At the DFT (r2SCAN) level, amorphous indium tungsten oxide (In:W = 14:1 in atomic ratio) with interstitial hydrogen (q = +1, O–H group with O–In = 2.19, 2.23, 2.26 Å and H···O = 1.8 Å to the next O) (remark: a learned potential made the glass; this method's wavenumbers just missed their lab check) shows a harmonic wavenumber of the O–H stretching mode of 3295 1/cm, an O-H bond length of 0.988 Å and a net atomic charge of H from Bader analysis of 0.61 e.